DFT results

rev-vdW-DF2 predicts that CH₂CH₂OH adsorbed on the (0001) surface of Ru precovered with 1.9 chd per nm² (1.59 nm² cell, chd: 1,3-cyclohexadiene) (remark: this method missed its lab check on clean surfaces; the clean surface's cell may differ in width) has a coverage-induced change in adsorption energy from the clean surface (positive if weaker) of 0.25 eV.